DFT results

Formula & Space group & System & Theory & Remark & Result \\
\hline
HfSiO4 & I41/amd & Ni on Hf's site, charge -2, spin 1, about C2v symmetry, nucleus: O with 1 Si at 1.61 Å, 1 Ni at 2.07 Å and 1 Hf at 2.18 Å, 2.07 Å from the atom with the most spin, mean of 2 alike & r2SCAN on HSE06 geometries & - & ¹⁷O quadrupole coupling constant 3.00 MHz; local spin population from Voronoi analysis 0.034 electrons \\
Y-doped GaAs (F-43m, 6.9×10²⁰ cm⁻³, 3.12% of Ga sites substituted) & - & periodically doped with neutral impurities, r2SCAN cell parameters from before doping, excluding SOC & TASK on r2SCAN geometries & not checked against measurements & change in VBM energy due to doping, with the host atom cores as reference -0.055 eV; Bloch character retained by the valence band edge 98 %; Y-projected weight of the valence-band edge 3.1 %; host-core-aligned shift of the conduction band minimum (CBM) with doping 0.012 eV; spectral weight PKm(k) of the conduction band edge state 89 %; Y contribution to the conduction band minimum 0.1 % \\
(0001) surface of β-Si₃N₄ bearing 6.0 NH₂ and 6.0 NH per square nanometer & - & band of the Mo-N stretch of N bonded to two C and Mo (mixed with the skeletal bend at Mo bonded to four N; the higher in wavenumber of 2 such; one mode per cell) at the reacting site after the step N-H* + Mo(NtBu)2(NMe2)2 → N-Mo(NtBu)2(NMe2)* + HNMe2, 1.5 nm² surface cell & r2SCAN+rVV10 & not checked against measurements; the product may have lower forms & per-cell infrared absorption intensity for light polarized normal to the surface 0.1 km/mol \\
C-doped antipolar Pbca ZrO₂ (3.12% of anion sites) with charge-compensating vacancies on 3.12% of the O sites & - & Zr₃₂C₂O₆₀ cell at its equilibrium lattice parameters & LDA & not checked against measurements & ΔE relative to the polar Pca2_1 phase -5.3 meV per formula unit \\